Simulation summary

Formula & Symmetry & Method & Bulk modulus [GPa] & measured \\
\hline
ZrGaSn & Cmcm & r2SCAN meta-GGA & 97 & - \\
Cu$_{3}$MgSr$_{3}$ & Cmcm, orthorhombic & r2SCAN meta-GGA & 32 & - \\
V3Ru3Si2 & R3m & r2SCAN meta-GGA & 255 & - \\
AuAgCaBa & Amm2, orthorhombic & r2SCAN meta-GGA & 34 & - \\
Cr$_{4}$GeSiC$_{2}$ & P$\bar{6}$m2, hexagonal & r2SCAN meta-GGA & 138 & - \\
C$_{24}$H$_{30}$Fe$_{4}$O$_{14}$ & P$\bar{1}$, triclinic & r2SCAN+rVV10 & 28 & - \\
Ni$_{31}$Si$_{12}$ & P321, trigonal & r2SCAN meta-GGA & 223 & - \\
GaAl7N8 & Cm & r2SCAN meta-GGA & 209 & - \\
HfZnN$_{2}$ & I4$_{1}$/amd, tetragonal & r2SCAN meta-GGA & 190 & - \\
C$_{24}$H$_{30}$N$_{4}$O$_{6}$P$_{2}$ & P$\bar{1}$, triclinic & r2SCAN+rVV10 & 18 & - \\
trigonal Y$_{6}$MnSn$_{2}$S$_{14}$ (yttrium manganese tin sulfide) & No. 143 & r2SCAN meta-GGA & 64 & - \\
AgInP2O7 & P21/c & r2SCAN meta-GGA & 79 & - \\
NiAl (nickel monoaluminide) & P2$_{1}$3, cubic & r2SCAN meta-GGA & 170 & NiAl (Pm-3m): bulk modulus 166 GPa \\
NdOsO4 & Pna21 & r2SCAN meta-GGA & 178 & - \\
SnK$_{4}$Te$_{2}$Se$_{2}$ & Pnma, orthorhombic & r2SCAN+rVV10 & 15 & - \\
CoPdSb4 & P2/m & r2SCAN meta-GGA & 100 & - \\